BiSnSbTe4 (R3m) was studied in rev-vdW-DF2 (remark: doubtful: the gap is so narrow that the bands may be inverted), where its average electron effective mass equals 0.10 m_e.

Within r2SCAN, the (1 1 1) face of bcc K (film 7.6 angstroms in thickness) (remark: doubtful: it includes the strain energy of another functional's geometry) is found to have a surface energy of 0.14 J m⁻². As measured, K (bcc, Im-3m) has a mean surface energy of 0.149 J/m².

VTaN2 (P-6) was studied in PBE, where its DOS within ~0.4 eV of E_F equals 0.244 states/eV per atom.

ordered Li2Se0.25S0.75 (Pm-3m) was studied in PBEsol, where its average volume per atom equals 15.7 Å^3/atom.

The (11-20) face of AgAu (P-6m2) (film 5.7 angstroms in thickness) was studied in PBEsol, where its electron work function equals 4.67 eV.

Within PBEsol, a neutral Hf-site vacancy (VHf) in Ti2HfN3 (I4/mmm) (30-atom supercell, referenced to the pure elements) is found to have an E_f of 3.53 eV.

Within PBEsol, AlGa2In2P5 (R3m) (remark: without LO-TO splitting) is found to have a highest optical phonon frequency at Γ of 444 cm-1.

Within PW91, ordered AlP0.25As0.75 (Amm2) is found to have an average electron effective mass of 0.31 m_e.

Nb6CN2 (P-31m) was studied in PBE, where its DOS within ~0.4 eV of E_F equals 0.385 states/eV per atom.

The (010) surface of TiIrO4 (P21/c) (9.2 Å film) was studied in PBEsol, where its DOS within ~0.2 eV of E_F equals 0.498 states/eV per atom.

Within PBE, the (1 0 0) face of ordered Sn0.5Ge0.5O2 (Cmmm) (film 12.9 angstroms in thickness) (remark: doubtful: it includes the strain energy of another functional's geometry) is found to have a surface energy of 1.00 J m⁻².

Within PBEsol, Mn incorporated on the Al sublattice (MnAl) in ordered Ga0.75Al0.25N (Pm) (substitution level 1/4) is found to have a net spin magnetization integrated over the cell of 4 μ_B and a largest on-site spin moment of 3.422 μ_B.

Within vdW-DF-cx, Sb incorporated on the N sublattice (SbN) (next to 5 Sc) in ordered Sc0.75Ga0.25N (Pm) (substitution level 1/16) is found to have a theoretical largest E_g near the Fermi energy of 1.446 eV and a theoretical ε(lowest unoccupied) − ε(highest occupied) of 1.446 eV.

Within MACE-MPA-0 (machine-learned potential), the (0 0 1) face of Sn2Ni3Cu (Immm) (film 19.1 angstroms in thickness) is found to have a surface energy of 0.83 J m⁻².

Within PBEsol, K5NaAu2O2 (I4/mmm) (remark: doubtful) is found to have a harmonic average of the effective mass of holes over crystal directions of 1.351 m_e.

Within LDA+SOC, the (0 0 1) face of In (Im-3m) (film 9.3 angstroms in thickness) is found to have an electron work function of 4.15 eV. In experiments on In (I4/mmm), the work function is 4.09 eV (polycrystal, photoelectric effect).

Within HSE06@PBE, a two-dimensional structure of ordered MoTe1.5S0.5 (Cm) (2L) (remark: doubtful) is found to have an ionization energy of 5.35 eV.

A neutral C-site vacancy (VC) in Si2CGe (P3m1) (36-atom supercell) was studied in PBE, where its DOS within ~0.4 eV of E_F equals 0.191 states/eV per atom.

Within GFN1-xTB (tight binding), neutral antisite Sn on the Si sublattice (SnSi) (site 1 of 4) in ordered Sn0.1Si0.4Ge0.5 (Imm2) (30-atom supercell) is found to have a theoretical ε(lowest unoccupied) − ε(highest occupied) of 0.000 eV.

The (1 0 0) face of WGeSi (Ibam) (film 8.0 angstroms in thickness) was studied in PBEsol, where its surface energy equals 2.20 J m⁻².

A neutral W-site vacancy (VW) in WSSe (P-3m1) (24-atom supercell, referenced to the pure elements) was studied in PBEsol (remark: doubtful: it includes the strain energy of another functional's geometry), where its E_f equals 5.42 eV.

FeLi3F6 (P-31m) was studied in WC, where its largest on-site spin moment equals 4.120 μ_B.

The (10-10) face of HfN (P63/mmc) (film 10.9 angstroms in thickness) was studied in WC (remark: doubtful: it includes the strain energy of another functional's geometry), where its surface energy equals 2.40 J m⁻².

CuLa2Si (P4/mmm) was studied in PBE, where its a-axis length equals 3.639 Å, its lattice constant c equals 7.528 Å, its D_calc equals 6.153 g cm⁻³, its mean NN distance equals 3.184 Å and its closest atom–atom distance equals 3.179 Å.